hybrid DFT (HSE06) gives Re replacing Ga in indium gallium zinc oxide (InGaZnO4) in P2/m (cation-ordered supercell, global-minimum configuration found per charge state) (remark: not checked against measurements) a transition level ε(3+/4+) measured from the VBM of 0.53 eV, a pressure dependence of the (+4/+3) level above EV, d(ET − EV)/dP of -48 meV/GPa and a linear pressure coefficient of E_CBM − ε(+4/+3) of 71 meV/GPa.

r2SCAN+rVV10 + SOC predicts that monolayer 1T-ZrSe2 (free-standing) containing OH_Se (remark: a shallow level, mostly set by the cell's size; depends on the cell's size; one charge is never the lowest in HSE06 (negative U); such values missed their lab check) has a transition level ε(0/1+) measured from the VBM of 0.54 eV, a transition level ε(0/1+) measured down from the CBM of 0.15 eV and a charge-state transition energy E(+1/0) on the absolute vacuum scale of -5.29 eV.

r2SCAN+rVV10 + SOC gives a vanadium-for-hafnium substitution in an isolated 1T-phase HfS2 monolayer (remark: such values missed their lab check) a transition level ε(0/2+) measured from the VBM of -0.49 eV, a transition level ε(0/2+) measured down from the CBM of 2.05 eV and a charge-state transition energy E(+2/0) on the absolute vacuum scale of -7.13 eV.

r2SCAN+rVV10 + SOC predicts that nitrogen substituting for sulfur in a free-standing black-phosphorus-like puckered GeS monolayer (remark: such values missed their lab check) has a transition level ε(0/1+) measured from the VBM of -0.18 eV, a transition level ε(0/1+) measured down from the CBM of 2.13 eV, a charge-state transition energy E(+1/0) on the absolute vacuum scale of -5.51 eV, a transition level ε(1-/0) measured from the VBM of 0.71 eV, a transition level ε(1-/0) measured down from the CBM of 1.25 eV and a charge-state transition energy E(0/-1) on the absolute vacuum scale of -4.63 eV.

DD-RSH-CAM predicts that a Te substitutional in diamond cubic Si in Fd-3m (remark: a less sure level; may be too deep) has a transition level ε(0/1+) measured from the VBM of 0.86 eV and a transition level ε(0/1+) measured down from the CBM of 0.23 eV. Experiment gives Si (Fd-3m) a defect level below the conduction band of 202 meV (for Te, donor, thermal ionisation energy) and a defect level below the conduction band of 0.1988 eV (for Te, donor, optical ionisation energy).

DD-RSH-CAM predicts that Hf on Ga's site in CuAu-ordered GaAlAs2 in P-4m2 (an ordered alloy) (remark: spin-orbit coupling matters here, and is left out; less sure for a partly filled d or f shell; this method missed its lab check) has a transition level ε(0/1+) measured from the VBM of 1.51 eV and a transition level ε(0/1+) measured down from the CBM of 0.52 eV.

HSE06 on r2SCAN geometries predicts that one Bi interstitial in carbon-doped oxide (SiCOH) with one in four bridges being CH2 (most stable site in each amorphous cell, cell-averaged) (remark: not checked against measurements; the glass is a bond-switching model) has a transition level ε(1+/2+) measured from the VBM of 1.01 eV, a transition level ε(0/1+) measured from the VBM of 2.48 eV and a transition level ε(1-/0) measured from the VBM of 4.91 eV.

DFT (r2SCAN) predicts that Re replacing Si in low quartz (O2Si) (total magnetic moment 4 μB for q = -1 and 3 μB for q = -2, metastable configuration at q = -1) (remark: this method missed its lab check) has a transition level ε(2-/1-) measured from the VBM of 5.19 eV and a transition level ε(2-/1-) measured down from the CBM of 1.42 eV.